DFT results

In migration by the interstitial mechanism in HfO2 (Pca21) (path: the lowest for long-range travel along one line, charge +1) was studied in GGA-PBEsol (remark: a rival form or path lies close; not checked against measurements), where its migration volume (positive if pressure raises the barrier) equals 4.8 Å³, its slope of the migration barrier with tensile biaxial strain in the (001) plane equals -222 meV/% and its slope of the migration barrier with tensile strain under uniaxial stress along [100] equals -165 meV/%.